First-principles data

| crystal | space group | method | real part of the dielectric function at 633 nm | imaginary part of the dielectric function at 633 nm |
|---|---|---|---|---|
| monoclinic Y$_{3}$CuGe$_{3}$ | #12 | r²SCAN | 6.9 | 18 |